Computed values

substitutional N at the O site in amorphous InGaZnO4 quenched at 270 K/ps, at an O site originally bonded to Ga at 1.89 Å, Zn at 2.04 Å, Zn at 2.04 Å, Zn at 2.10 Å, Fermi level at the conduction band minimum, against ½N2 and ½O2; HISS (remark: a learned potential made the glass; not checked against measurements, and a related check on crystals missed; one site in one model; may include the glass's own relaxation); ΔE_f (charge +1) 6.14 eV; ΔE_f (charge -1) 3.86 eV
amorphous HfO2 with 6.7 OH groups/nm², F atom (bonded to Mo, and to Hf of the surface) of intact adsorbed MoF6, coverage 0.84 per nm²; PBEsol ΔSCF on r²SCAN+rVV10 geometries (remark: not checked against measurements; one small patch, and a learned potential made the glass; partly dissociated, with a bond stretched by over 18%; a bond of the surface opens); chemical shift ΔE_b of the fluorine 1s binding energy relative to fluorine bonded to molybdenum in MoF6 vapour -4.05 eV
a-In–Ga–Zn–O with cation ratio In:Ga:Zn = 5:1:3, In atom (with a share of the trapped electrons; neighbours O at 2.15, 2.26, 2.29, 2.38 and 2.65 Å; nearest metal In at 3.04 Å; 4.92 Å from the defect) at an O vacancy holding one H (charge -1; as H on metal; the missing O was bonded to 3 In and 1 Zn; nearest metals In at 1.7 Å, Zn at 2.1 Å, In at 2.5 Å, In at 2.6 Å and In at 3.4 Å); HSE06 on r²SCAN geometries (remark: such values missed their lab check, which had only other elements; a learned potential made the glass; it may ionize in a larger cell; metals trap two of the electrons, and in HSE06 such forms are almost never as stable as charge +1); indium-115 quadrupolar coupling C_Q -215 MHz; asymmetry parameter η of the electric field gradient tensor 0.80
the gas-phase reaction cyclo[CHCHCHCHCHCHCHCH] → cyclo[CCHCHCCHCHCHCH] + H2; PBE0-D3(BJ) (remark: not checked against measurements); ΔH_298K of reaction 291.8 kJ mol⁻¹; ΔS at 298 K and 1 bar 136 J/(mol K)
reaction Rh(acac)3* → Rh(CH3C(O)CHC(CH2)O)(acac)2* + H* on Rh(111) precovered with 5.7 CO per nm², 1.57 nm² cell, acac: acetylacetonate; rev-vdW-DF2 (remark: this method missed its lab check on clean surfaces' barriers); forward activation barrier from the adsorbed reactant 0.40 eV; difference in gas-referenced transition-state energy between the covered and clean surfaces (covered − clean) -0.01 eV
the gas-phase dissociative electron attachment e⁻ + ZnH(tBu) → Zn(tBu) + H⁻; r²SCAN-D4//ωB97X-D3(BJ) (remark: not checked against measurements); 0 K thermochemical limit for the reaction 2.39 eV
tetragonal P42/nmc HfO2 with Ca substituting 3.12% of the cation sites and charge-compensating vacancies on 1.56% of the O sites, clamped to the polar phase's (111) plane at -2% biaxial strain, in its own lowest orientation, one quasi-random Hf31CaO63 cell; r2SCAN (remark: the same calculation in r2SCAN+rVV10 missed its lab check; the tetragonal cell is distorted, and is tetragonal only on average; functionals disagree widely); mean static dielectric constant at fixed strain 38.7; static permittivity normal to the film at fixed strain, with its fourfold axis at about 55° to the film's normal 50.2; smallest principal value of ε_r^S (static) 16.4; intermediate principal static dielectric constant (strain-clamped) 34.8; maximum principal value of the clamped static dielectric tensor (constant strain) 65.1
amorphous In-Zn oxide (In:Zn = 1:3), In atom (bonded to 5 O; 4.00 Å from the defect) at an O vacancy holding one H (charge +1; as H on metal; the missing O was bonded to 1 In and 3 Zn; nearest metals Zn at 1.9 Å, Zn at 2.0 Å, In at 2.3 Å, Zn at 2.4 Å and Zn at 3.1 Å); HSE06 on r²SCAN geometries (remark: such values missed their lab check, which had only other elements; a learned potential made the glass); indium-115 quadrupolar coupling C_Q 174 MHz